| compound | symmetry | functional | result |
|---|---|---|---|
| NaAuCl<sub>4</sub> | P2<sub>1</sub>/c | GGA-PBEsol | calculated density 3.954 g/cm3; average nearest-neighbor distance 2.384 Å; lattice parameter a 8.456 Å; unit-cell edge length b 6.176 Å; c-axis length 11.77 Å; angle between the a and c axes of the conventional cell 98.46 ° |
| V<sub>3</sub>NbMn<sub>2</sub> | P4/mmm | GGA-PBEsol | calculated density 7.713 g/cm3; average nearest-neighbor distance 2.502 Å; lattice parameter a 2.878 Å; c-axis length 9.245 Å; average nearest-neighbor distance at the 14-coordinate Mn site 2.664 Å |